| formula | symmetry | method | total magnetic moment per atom [μB/atom] |
|---|---|---|---|
| Fe2GeO4 | Fd-3m | WC | 1.14 |